DFT results

| Compound | Space group | System | Functional | Remark | Result | expt. |
|---|---|---|---|---|---|---|
| TiAl2 | Pmmn | (010) surface, 5.6 Å film | GGA-PBEsol | - | electron work function 4.03 eV | - |
| monoclinic CaY2ZrP4 | No. 10 | neutral Y monovacancy (site 1 of 2), 32-atom cell | MS-PBEl | - | density of states within about 0.4 eV of the Fermi energy 0.323 states/eV per atom | - |
| monoclinic Mg2GaAl2(001) surface | No. 10 | 20.7 Å film | LDA | - | density of states within about 0.2 eV of the Fermi energy 0.436 states/eV per atom | - |
| hexagonal SrZn5 | No. 191 | Sr-site Zr, 1 in 6 | HSE | - | density of states within about 0.4 eV of the Fermi energy 0.333 states/eV per atom | - |
| chalcopyrite CdGeAs2 | I-42d | Lu substituting for Cd, 1 in 8 | HSE | - | computed widest gap in the density of states around EF 0.537 eV; computed energy gap between occupied and unoccupied states 0.000 eV | undoped CdGeAs2 (I-42d): band gap 0.53 eV |
| NiAs-type scandium monotelluride | No. 194 | - | SCAN | - | density of states within about 0.4 eV of the Fermi energy 0.751 states/eV per atom | - |
| cinnabar (HgS) | P3221 | P substituting for S, 1 in 12 | r2SCAN+D3(BJ) | - | net spin magnetisation per cell 0.999 Bohr magnetons; highest spin magnetic moment among all atomic sites 0.309 Bohr magnetons | - |
| orthorhombic TaW3Se8 | No. 25 | - | rev-vdW-DF2 | - | density of states within about 0.4 eV of the Fermi energy 0.311 states/eV per atom | - |
| hexagonal SrRhAs | No. 194 | neutral native Sr interstitial, 24-atom cell, from the pure elements | LDA | doubtful: it includes the strain energy of another functional's geometry | formation energy E_f 2.00 eV | - |
| monoclinic WCl3Br | No. 12 | - | CAM-B3LYP | - | computed energy gap between occupied and unoccupied states 3.986 eV | - |
| monoclinic W2Co3Pt4 | No. 12 | - | GGA-PBEsol | - | bulk modulus 289 GPa | - |
| cubic TiMnCo4 | No. 216 | neutral Ti antisite on the Mn site, 24-atom cell | GGA-PBEsol | doubtful | density of states within about 0.4 eV of the Fermi energy 1.223 states/eV per atom; spin polarization near the Fermi level -36.38 %; net spin magnetisation per cell 24.73 Bohr magnetons; highest spin magnetic moment among all atomic sites 3.337 Bohr magnetons | - |
| Sc2NiAs | - | slab model of the (010) surface, about 9 Å thick (on the ordered crystal's own axes), with Pt for the outermost Ni | HSE | - | density of states within about 0.2 eV of the Fermi energy 0.311 states/eV per atom; spin polarization near the Fermi level -21.77 %; highest spin magnetic moment among all atomic sites 0.171 Bohr magnetons | - |
| PdNi2Al3 | P4/mmm | (110) surface, 4.1 Å film | HSE | - | electron work function 4.82 eV | - |
| tetragonal Ca2MnPd9 | No. 123 | neutral Ca monovacancy, 24-atom cell | GGA-PBEsol | - | density of states within about 0.4 eV of the Fermi energy 0.919 states/eV per atom; spin polarization near the Fermi level 0.97 %; net spin magnetisation per cell 9.169 Bohr magnetons; highest spin magnetic moment among all atomic sites 3.951 Bohr magnetons | - |
| orthorhombic La2PdAu3Ge4 | No. 21 | Au-site Cu (4-fold site), 1 in 9 | GGA-PBEsol | - | density of states within about 0.4 eV of the Fermi energy 0.424 states/eV per atom | - |
| cubic Zr6In2N | No. 225 | N-site O, 1 in 4 | SG4 | - | density of states within about 0.4 eV of the Fermi energy 0.961 states/eV per atom | - |
| tetragonal ScNi2P2(100) surface | No. 139 | 7.4 Å film | GGA-PBEsol | - | surface formation energy 1.76 J m-2 | - |
| LaScPd10Ge4 | C2/m | - | r2SCAN+rVV10 | doubtful: it includes the strain energy of another functional's geometry | formation enthalpy -0.64 eV/atom | - |
| monoclinic CsZnBr3 | No. 12 | - | LDA | doubtful: it relaxed to a cell whose proportions differ from the given one's by over 8% | bulk modulus 18 GPa | - |
| Ag2Al3 | P-3m1 | - | HSE03+SOC | - | computed energy gap 0.00 eV | - |
| tetragonal Sn14SiC | No. 121 | - | BEEF-vdW | doubtful: it includes the strain energy of another functional's geometry | energy relative to the composition-weighted average of Sn7Si and Sn7C in their P-4m2 forms -16.34 meV/atom | - |
| monoclinic VSn3SSe7 | No. 6 | freestanding sheet, 2 layers | HSE06+D3(BJ) | doubtful: this k-mesh is coarse for a metal | E_vac − E_CBM 5.90 eV | - |
| L12 PdCu3(311) surface | - | 5.5 Å film | r2SCAN+SOC | doubtful: it includes the strain energy of another functional's geometry | surface formation energy 1.84 J m-2 | - |